First-principles data

crystal, functional, remark, activation barrier with respect to the separately adsorbed reactants [eV]
reaction Mo(C6H6)2* + O* → Mo(C6H6)* + cyclo[CH(O)CHCHCHCHCH]* on Mo(111), RPBE//rev-vdW-DF2, "the path may rise further; only an estimate, as no saddle converged", 0.72